First-principles data

With optB88-vdW//r2SCAN+rVV10, we obtain for the reaction [C4H9S]* + Ru(EtCp)2 → EtCp* + [C4H9S]Ru(EtCp) (Ru(EtCp)2 = bis(ethylcyclopentadienyl)ruthenium) at a full inhibitor layer of butanethiol (bound by BuSH → C4H9S* + H*; 0.7 per nm²) on dried a-SiO2 substrate with strained Si exposed at the surface and free OH at 1.4 groups/nm² (surface cell area 1.45 nm²) (remark: not checked against measurements; from a constrained structure, not a true saddle; one patch of a glass that a learned potential made; the slab has a lower form) a saddle-point energy relative to the isolated reactants of 1.76 eV and a transition-state energy relative to the adsorbed state of 2.90 eV. With rev-vdW-DF2//r2SCAN+rVV10, we obtain for the reaction [C5H7N2]* + Ru(tmm)(CO)3 → [C5H7N2]Ru(tmm)(CO)2* + CO (Ru(tmm)(CO)3 = tricarbonyl(trimethylenemethane)ruthenium) at a full inhibitor layer of 1,3-dimethylimidazol-2-ylidene (bound by IMe → C5H7N2* + ½ H2; 3.4 per nm²) on clean TiN(100) surface (surface cell area 1.78 nm²) (remark: not checked against measurements; from a constrained structure, not a true saddle) a saddle-point energy relative to the isolated reactants of 3.56 eV. With HSE06-D3(BJ)//r2SCAN+rVV10, we obtain for the reaction MoCl5 → MoCl4* + Cl* on hydroxylated m-HfO2(-111) (2.3 terminal OH/nm², 2.3 bridging OH/nm²) (surface cell area 1.31 nm²) (remark: r2SCAN+rVV10 missed its lab check on barriers; a higher saddle may lie on the way; an unconfirmed saddle; other bonds change too; the saddle covers only part of the step; the saddle may be that of another motion) a saddle-point energy relative to the isolated reactants of -3.33 eV. Calculations on the reaction [C2H3O2]* + MoCl5 → Cl* + [C2H3O2]MoCl4* at a full inhibitor layer of acetic acid (bound by AcOH + OH* → C2H3O2* + H2O; 5.7 per nm²) on native oxide of Co metal (wurtzite CoO(0001) model, 5.7 bridging OH groups per nm²) (surface cell area 1.40 nm²) with optB88-vdW//r2SCAN+rVV10 (remark: not checked against measurements; from a constrained structure, not a true saddle; its electronic state is in doubt; the top may be a constrained point on the way into the layer; this method nearly closes the oxide's gap) yield a saddle-point energy relative to the isolated reactants of 0.21 eV. Calculations on the reaction HfCl4 → HfCl3* + Cl* at a full inhibitor layer of isopropanol (bound by iPrOH → C3H7O* + ½ H2; 3.4 per nm²) on clean Cu(111) surface (surface cell area 1.48 nm²) with rev-vdW-DF2//r2SCAN+rVV10 (remark: not checked against measurements; includes a rearrangement of the surface; the inhibitors move aside, over an unknown barrier; the top may be a constrained point on the way into the layer) yield a saddle-point energy relative to the isolated reactants of 0.04 eV and a shift of the transition-state energy by the inhibitor, inhibited less uninhibited surface, each at its best site of 0.67 eV. With rev-vdW-DF2//r2SCAN+rVV10, we obtain for the reaction MoO2Cl2 → MoOCl2* + O* at a full inhibitor layer of ethanol (bound by EtOH → C2H5O* + ½ H2; 6.7 per nm²), less one molecule per cell, on clean W(110) surface (surface cell area 1.48 nm²) (remark: not checked against measurements; the reference layer relaxed to a lower form; the top may be a constrained point on the way into the layer; the top of the way in, as none of the reaction's own was located) a saddle-point energy relative to the isolated reactants of -0.71 eV and a shift of the transition-state energy by the inhibitor, inhibited less uninhibited surface, each at its best site of 3.66 eV. Calculations on the reaction F* + MoCl5 → Cl* + MoFCl4 at a full inhibitor layer of aniline (bound by aniline → aniline*; 0.9 per nm²) on F-terminated amorphous Al2O3 (7.2 F nm⁻²) (surface cell area 1.11 nm²) with rev-vdW-DF2//r2SCAN+rVV10 (remark: not checked against measurements; from a constrained structure, not a true saddle; one patch of a glass that a learned potential made; the products lie above the transition state; the slab has a lower form) yield a saddle-point energy relative to the isolated reactants of -0.18 eV and a shift of the transition-state energy by the inhibitor, inhibited less uninhibited surface, each at its best site of 0.17 eV. Calculations on the reaction [C6H5N]H* + Ta(NtBu)(NMe2)3 → [C6H5N]Ta(NtBu)(NMe2)2* + HNMe2 (Ta(NtBu)(NMe2)3 = (tert-butylimido)tris(dimethylamido)tantalum) at a full inhibitor layer of aniline (bound by aniline → C6H6N* + ½ H2; 2.6 per nm²) on bare Mo(110) (1.54 nm² cell) with r2SCAN+rVV10 (remark: not checked against measurements) yield a saddle-point energy relative to the isolated reactants of 0.54 eV, a transition-state energy relative to the adsorbed state of 1.49 eV, a reaction energy from the separated reactants to the adsorbed products of -0.34 eV and an energy of the separated products relative to the separated reactants of -0.37 eV. Calculations on the reaction RuO4 → RuO3* + O* at a full inhibitor layer of acetic acid (bound by AcOH → C2H3O2* + ½ H2; 7.6 per nm²) on clean Ru(0001) surface (surface cell area 1.57 nm²) with optB88-vdW//r2SCAN+rVV10 (remark: not checked against measurements; from a constrained structure, not a true saddle; the inhibitors move aside, over an unknown barrier; the top may be a constrained point on the way into the layer) yield a saddle-point energy relative to the isolated reactants of 0.10 eV and a shift of the transition-state energy by the inhibitor, inhibited less uninhibited surface, each at its best site of 4.66 eV. With rev-vdW-DF2//r2SCAN+rVV10, we obtain for the reaction O-H* + Ru(acac)3 → O-Ru(acac)2* + Hacac (Ru(acac)3 = tris(acetylacetonato)ruthenium) on hydroxylated m-ZrO2(-111) surface (4.5 bridging OH/nm²) (surface cell area 1.33 nm²) (remark: r2SCAN+rVV10 missed its lab check on barriers; crowded by its periodic images) a saddle-point energy relative to the isolated reactants of -0.10 eV. Calculations on the reaction Si-H* + MoOCl4 → Si-(MoOCl4·H)* on (110)-oriented silicon terminated with one hydrogen per topmost surface atom (surface cell area 1.25 nm²) with rev-vdW-DF2//r2SCAN+rVV10 (remark: r2SCAN+rVV10 missed its lab check on barriers; the path was followed in a higher electronic state) yield a saddle-point energy relative to the isolated reactants of 0.50 eV. Calculations on the reaction [C6H5N]H* + Ru(EtCp)2 → [C6H5N]Ru(EtCp)* + EtCpH (Ru(EtCp)2 = bis(ethylcyclopentadienyl)ruthenium) at a full inhibitor layer of aniline (bound by aniline + OH* → C6H6N* + H2O; 2.7 per nm²), less one molecule per cell, on Mo native oxide, modeled as a-MoO3 with 4.1 OH/nm² (surface cell area 1.46 nm²) with HSE06-D3(BJ)//r2SCAN+rVV10 (remark: not checked against measurements; one patch of a glass that a learned potential made) yield a saddle-point energy relative to the isolated reactants of 1.64 eV, a transition-state energy relative to the adsorbed state of 2.74 eV and a reaction energy from the separated reactants to the adsorbed products of 0.62 eV.